First-principles data

PBEsol + defect scattering theory run on scandium monosilicide (space group Cmcm), off-center substitutional O at the Si site (remark: not checked against measurements; another form has nearly the same energy) finished: Δρ_0,avg/c in the dilute limit = 47.0 μΩ cm per at.%
r2SCAN+rVV10 run on HfO2 (polar orthorhombic, Pca2_1) with Sc on 6.25% of cation sites and O-site vacancies of which 1.56% of O sites are compensating and 3.12% uncompensated, zero pressure, one Hf30Sc2O61 SQS finished: effective coordination number (ECN) of Sc = 6.2, d_mean(Sc), bond length = 2.133 Å, effective coordination number (ECN) of Hf = 6.5, d_mean(Hf), bond length = 2.124 Å, effective coordination number (ECN) of O = 3.4, d_mean(O), bond length = 2.124 Å
r2SCAN ΔSCF run on amorphous In-Ga-Zn oxide (In:Ga:Zn = 1:2:1), O atom (of a hydroxyl; neighbours In at 2.12 Å (which has 6 O), In at 2.31 Å (6 O); H at 0.967 Å; 0.97 Å from the defect) at interstitial H (charge +1; as a hydroxyl; nearest metals In at 2.7 Å, Ga at 2.9 Å, In at 2.9 Å, Ga at 3.2 Å and Ga at 3.3 Å) (remark: a learned potential made the glass; includes a lasting rearrangement of the glass; without the cell's charged background, about 0.2 eV higher per unit of positive charge) finished: O 1s core-level binding energy shift relative to the O average in the defect-free film = 0.88 eV
r2SCAN + Boltzmann transport run on flat, uncovered (001) face of CuAl in the C2/m structure, ending in a layer of Al atoms, cut with its top layer 0.22 Å above the next (Al) layer, termination variant 1, 146 Å² surface cell, cell with β = 125° (remark: this method missed its lab check on pure metals; the bare face reconstructs in this cell) finished: non-specularity 1 − p of electron scattering (0 if specular) = 0.568, direction-averaged (ρ − ρ_bulk)·d per surface of a thick film = 13.32 μΩ cm nm, Δρ·d per surface, thick-film limit, I ∥ [010] = 9.40 μΩ cm nm, Δρ·d per surface, thick-film limit, I ∥ [100] = 17.23 μΩ cm nm, diffuse fraction (1 − p) for the unrelaxed atomic positions, 0 for mirror-like reflection = 0.446, thickness-normalized surface resistivity contribution, Δρ·t per surface, thick film, hypothetical perfectly diffuse surface = 23.45 μΩ cm nm
LDA run on Ba:HfO2 in the antipolar Pbca phase, 3.12 cation% Ba, with compensating V_O on 1.56% of O sites, in-plane cell vectors of the polar phase's (001) plane scaled by -3% biaxial strain, own orientation of lowest energy, one special quasi-random Hf31BaO63 cell (remark: not checked against measurements) finished: min(a_pc, b_pc, c_pc) = 4.829 Å, intermediate pseudocubic lattice parameter = 5.046 Å, long-axis lattice parameter of the pseudocubic cell = 5.243 Å
PBE0-D3(BJ)//ωB97X-D3(BJ) run on the gas-phase dissociative electron attachment e⁻ + Ge(OMe)2 → Ge(OMe) + OCH3⁻ (remark: not checked against measurements) finished: 0 K thermochemical threshold energy = 2.39 eV
PW6B95-D3(BJ)//ωB97X-D3(BJ) run on complex of WBr4 with CH3Br produced in the gas-phase abstraction reaction between WBr5 and CH3, on the triplet surface (remark: not checked against measurements; strong spin-orbit coupling is left out) finished: ΔH_298 with respect to the isolated reactants = -145.4 kJ mol⁻¹
HSE06 + Boltzmann transport with a constant relaxation time run on YRu2Si2 (space group I4/mmm), r2SCAN structure (remark: the same calculation in r2SCAN missed its lab check on Hall coefficients for a constant mean free path) finished: ordinary R_H at 295 K (H ∥ a, low-field limit, negative if electron-like) = 2.59 ×10⁻¹⁰ m³/C, ordinary weak-field Hall coefficient at 295 K with the field along the c axis (negative for electron-like carriers) = 0.189 ×10⁻¹⁰ m³/C, directional mean of the ordinary Hall coefficient for ω_cτ ≪ 1 at 295 K (R_H < 0 for electrons) = 1.79 ×10⁻¹⁰ m³/C
optB88-vdW//r2SCAN+rVV10 run on amorphous Al2O3 with 7.2 OH/nm², bis(tert-butylimido)bis(dimethylamido)molybdenum adsorbed on a full inhibitor layer of aniline (bound by aniline + OH* → C6H6N* + H2O; 4.5 per nm²), in-plane cell area 1.11 nm² (remark: not checked against measurements; crowded by its periodic images; one patch of a glass that a learned potential made; the slab has a lower form) finished: ΔE_ads for the molecularly adsorbed state (negative = stable) = -1.11 eV
optB88-vdW on rev-vdW-DF2 geometries run on clean Au(111), ordered monolayer of the phosphonic acid C6H7O3P (R-PO(OH)2 → RPO3H* + ½ H2, R = phenyl), grafting density 3.92 molecules/nm², 2 per simulation cell (remark: this kind of calculation missed its lab check; such changes were mostly too negative; noisy by about 0.05 eV; without the herringbone reconstruction) finished: ΔΦ = -1.13 eV
r2SCAN with HSE06 band edges run on 4H-silicon carbide, interstitial W atom (remark: a lower state may be missing; spin-orbit coupling matters here, and is left out; less sure for a partly filled d or f shell; a charge may not be stable; an unsure finite-size correction; the host's gap may be too narrow) finished: (4+/3+) level relative to the valence band maximum = 0.23 eV, (4+/3+) level's depth below the conduction band minimum = 2.91 eV
r2SCAN+rVV10 run on 180° domain wall on the (010) plane of Pca2_1 HfO2, with the tetragonal pattern kept and the polar layers shifted by half a cell (remark: not checked against measurements) finished: calculated bandgap energy (of a single domain, on the supercell's k-mesh) = 4.98 eV, calculated bandgap energy (with the walls, on the supercell's k-mesh) = 4.93 eV, ΔE_v (relative to single domain) = 0.06 eV, conduction band edge relative to a single domain's = 0.01 eV
DD-r2SCAN run on monoclinic gallium oxide, interstitial N atom, spin-polarized, total moment 2 μB at charge state +1 and 1 μB at charge state 0, not the lowest-energy structure but a metastable one at charge state +1 (remark: such barriers missed their lab check, and real ones can be far lower) finished: E_b,n (classical, CC diagram, q = +1 before capture) = 0.17 eV, activation barrier for capture of an electron at charge +1, Marcus model = 0.22 eV
LAK on r2SCAN geometries run on low-density amorphous InGaZnO4 (5.24 g/cm³), Ga atom (bonded to 4 O at 1.79 to 1.87 Å), defect-free quenched configuration #2 (remark: such values missed their lab check; a learned potential made the glass) finished: ⁷¹Ga C_Q = -19.7 MHz
scalar-relativistic MP2 run on isolated Tc⁰–Pb⁰ atom pair, head-on impact, CM-frame energies, lowest electronic state obtained (remark: not checked against measurements; lacks spin-orbit coupling, which matters here) finished: r_min(E = 10 eV) = 1.770 Å, r_min(E = 100 eV) = 1.256 Å
harmonic transition-state theory on RPBE//rev-vdW-DF2 run on BHN(CH3)2* → BN(CH3)2* + H* on W(110) finished: log10 k_fwd (s⁻¹) at 200 °C = 9.9, log10 k_fwd (s⁻¹) at 300 °C = 10.5, log10 k_fwd (s⁻¹) at 400 °C = 11.0, log10 of the reverse rate constant in s⁻¹ at 300 °C, per site at unit coverages = 9.0
ωB97M-V/SMD//B3LYP-D4 run on aqueous cleavage of the Si-H bond of SiH-H on an edge of a ten-atom cage cut from silicon and capped with H, as on a (100) face (a cluster model of silicon) by OH⁻, 3 additional explicit H₂O, etchant at 1 mol L⁻¹, associative reaction path (remark: this method missed its lab check) finished: largest free energy barrier at 25 °C measured from the reactants or any preceding minimum = 64.7 kJ mol⁻¹, log₁₀(k_TST/s⁻¹) per bond (25 °C, [etchant] = 1 M) = 1.5, log_10 of the second-order transition-state theory rate constant per bond in M⁻¹ s⁻¹ (25 °C, dilute limit) = 1.5
a mean-field microkinetic model on rev-vdW-DF2 (worse than guessing on published processes) run on Mo growth on Mo(110) by thermal ALD with sequential exposures to MoO2F2 and AlH3(N(CH3)3), doses: 10 Pa for 2 s then 100 Pa for 10 s, with 5 s purges (remark: this model missed its lab check; saturation is unsure, as dense layers rebuild the surface; the cycles deposit an excess of the co-reactant's metal, with solid Al2O3 favoured; the co-reactant alone keeps depositing its own metal) finished: net per-cycle Mo growth at 100 °C = 0.00 atoms/nm², net per-cycle Mo growth at 200 °C = 0.00 atoms/nm², net per-cycle Mo growth at 300 °C = 0.00 atoms/nm², net per-cycle Mo growth at 400 °C = 0.00 atoms/nm²
r2SCAN+rVV10 run on uncharged 180° domain wall in an NbOI2-type monolayer of NbOI2, started within a pair of chains, two walls per 4 cells (remark: not checked against measurements; the wall may be at a saddle, and functionals differ widely) finished: domain wall energy (negative if stripe domains are favored) = 0.54 meV/Å, wall width (from the steepest gradient between rows) = 3.2 Å, polar displacement ratio u_max/u_0 (peak between walls over uniform layer) = 1
r2SCAN+rVV10 run on amorphous Si3N4, surface groups: 4.3 NH2/nm² + 4.3 NH/nm², reaction [C11H19O2]* + RuO4 → [C11H19O2]O2RuO2* at a full inhibitor layer of 2,2,6,6-tetramethyl-3,5-heptanedione (enol) (bound by Hthd + NH2* → C11H19O2* + NH3; 1.7 per nm²), less one molecule per cell,, in-plane cell area 1.16 nm² (remark: one patch of a glass that a learned potential made; the reference layer relaxed to a lower form; the slab has a lower form) finished: shorter reacting C-O distance at the transition state = 2.05 Å, TS C···O distance, longer reacting contact = 2.15 Å
r2SCAN+rVV10//rev-vdW-DF2 run on surface reaction CH2C(O)CHCC_ads → CCCHCO_ads + CH2_ads over Co(0001) (remark: the same calculation in rev-vdW-DF2 missed its lab check) finished: activation barrier relative to the adsorbed reactant = 0.66 eV
PBE0-D3(BJ) run on gas-phase reaction CoCp(C2H4)2 → CoCp(C2H4) + C2H4 (remark: this method missed its lab check) finished: bond-breaking enthalpy at 298 K = 51.6 kJ mol⁻¹, molar reaction entropy Δ_rS_m at 298 K and 1 bar = 184 J/(mol K)
r2SCAN run on a-In–Ga–Zn–O with cation ratio In:Ga:Zn = 3:1:1, Zn atom (bonded to 4 O; 3.83 Å from the defect) at interstitial H (charge +1; as a hydroxyl; nearest metals In at 2.6 Å, In at 2.6 Å, In at 3.0 Å, Ga at 3.2 Å and In at 3.8 Å) (remark: not checked against measurements; a learned potential made the glass; without the cell's charged background, about 0.2 eV higher per unit of positive charge; with the core hole its sign may differ) finished: initial-state Zn 1s core-level shift (CLS) from the mean Zn binding energy in the defect-free film = -0.30 eV, initial-state zinc 1s core-electron binding energy minus that of the same atom without the defect = 0.14 eV
scalar-relativistic PBE0 run on isolated Na⁰–V⁰ atom pair, lowest unrestricted SCF solution located (remark: unlike r2SCAN's) finished: N_α − N_β at R = 0.9 Å = 0.00
transition-state theory on optB88-vdW//r2SCAN+rVV10 run on bare Ru(0001), reaction BuCN → C5H8N* + H* (by C-H scission; BuCN = pentanenitrile), 1.01 nm² cell, gas at 10 Pa (remark: r2SCAN+rVV10 missed its lab check on sticking probabilities; assumes that the H is carried off) finished: base-10 logarithm of the per-site net rate in s⁻¹ at 150 °C, assuming no competing reactions = 4.0, base-10 logarithm of the per-site net rate in s⁻¹ at 250 °C, assuming no competing reactions = 4.4, base-10 logarithm of the per-site net rate in s⁻¹ at 350 °C, assuming no competing reactions = 4.4, base-10 logarithm of the per-site net rate in s⁻¹ at 450 °C, assuming no competing reactions = 4.3
r2SCAN run on amorphous gallium zinc oxide with an atomic Ga:Zn ratio of 2:1, O atom (bonded to 1 Ga and 2 Zn; 3.50 Å from the defect) at interstitial H (charge -1; as H on metal; nearest metals Ga at 1.6 Å, Zn at 1.8 Å, Ga at 2.9 Å, Ga at 3.2 Å and Zn at 3.2 Å) (remark: not checked against measurements; a learned potential made the glass; usually not the lowest form at this charge; includes a lasting rearrangement of the glass; without the cell's charged background, about 0.2 eV higher per unit of positive charge; with the core hole its sign may differ) finished: initial-state O 1s core-level shift (CLS) from the mean O binding energy in the defect-free film = -0.76 eV, initial-state oxygen 1s core-electron binding energy minus that of the same atom without the defect = 0.06 eV
r2SCAN+rVV10 run on antipolar Pbca phase of Hf0.5Zr0.5O2 with 6.25% Ge substitution on the cation sublattice, in-plane cell vectors of the polar phase's (001) plane scaled by -1% biaxial strain, own orientation of lowest energy, one special quasi-random Hf15Zr15Ge2O64 cell (remark: not checked against measurements) finished: energy above the polar Pca2_1 film = 1.3 meV per formula unit
r2SCAN+rVV10 run on OH-covered Cu2O(100) (5.6 bridging OH per nm²), a model for native Cu oxide, reaction HfCp(OMe)3 → Hf(C5H5)(OMe)2* + OMe* (with one of the surface's OH pulled off it and onto the Hf, so that the unit has no bond to the surface; HfCp(OMe)3 = (cyclopentadienyl)trimethoxohafnium), in-plane cell area 1.43 nm² (remark: this method missed its lab check on barriers) finished: activation energy from the adsorbed state = 0.58 eV, ΔE_TS (vs. separated reactants) = -0.80 eV
scalar-relativistic r2SCAN run on isolated Mn⁰–Co⁰ atom pair, lowest unrestricted SCF solution located finished: ⟨S**2⟩ at r = 0.25 Å = 6.00, ⟨S**2⟩ at r = 0.3 Å = 2.01, ⟨S**2⟩ at r = 0.35 Å = 2.02, ⟨S**2⟩ at r = 0.4 Å = 2.01, ⟨S**2⟩ at r = 0.45 Å = 0.00, ⟨S**2⟩ at r = 0.5 Å = 0.00
r2SCAN run on indium nitride (space group P63mc), Se replacing N at the I_1 fault, (0001) plane,, net charge +1 e finished: Bader charge on Se at the site closest to the fault plane = -0.94 e, nearest-neighbour distance of Se at the site closest to the fault plane = 2.565 Å, Bader charge of Se far from the fault = -0.95 e, nearest-neighbor distance of Se far from the fault = 2.563 Å
ωB97M-V//r2SCAN+rVV10 run on atomic O adsorbed on GaAs(100)-(2×2), ending in As dimers with one H each, areal density of adsorbates: 0.78 nm⁻² (remark: not checked against measurements; at best metastable, as a reacted form is lower in r2SCAN+rVV10; a bond of the surface opens) finished: E_ad (negative values indicate attraction to the surface) = -4.77 eV, adsorption energy referenced to half a gas-phase O2 molecule = -2.10 eV
a collision-limit estimate on r2SCAN-D4//PBE0-D3(BJ) run on gas-phase reaction SI2 → SI + I (remark: not checked against measurements; spin-orbit coupling is treated only roughly) finished: upper bound on log10(k∞/s⁻¹) at 200 °C = -0.6, upper bound on log10(k∞/s⁻¹) at 300 °C = 2.2, upper bound on log10(k∞/s⁻¹) at 400 °C = 4.2